Computed values

Task: estimate the DD-r²SCAN result for an interstitial H atom neighboring a Sn substitutional on Si in α-quartz SiO2 (P3_221) (spin-polarized, total moment 0 μB at charge state +1 and 1 μB at charge state 0) (remark: one vibration describes it poorly; such values missed their lab check).
Answer: S (q = +1, from the q = 0 geometry) 94, effective phonon energy ħΩ in charge state +1, along the +1/0 configuration coordinate 22 meV, S (q = 0, from the q = +1 geometry) 75, effective phonon energy ħΩ in charge state 0, along the +1/0 configuration coordinate 26 meV and luminescence band width at 0 K for capture of a hole by the defect with charge 0 0.60 eV